We ran r2SCAN+U on MnScInF6 [P312] and found that its root-mean-square displacement of Mn along one axis at 0 K is 0.053 angstrom, its root-mean-square displacement of Sc along one axis at 0 K is 0.051 angstrom, its root-mean-square displacement of In along one axis at 0 K is 0.059 angstrom and its root-mean-square displacement of F along one axis at 0 K is 0.077 angstrom. We ran r2SCAN+rVV10 on AlBr₆Ir [C2] and found that its root-mean-square displacement of Al along one axis at 0 K is 0.053 angstrom, its root-mean-square displacement of Ir along one axis at 0 K is 0.031 angstrom and its root-mean-square displacement of Br along one axis at 0 K is 0.045 angstrom.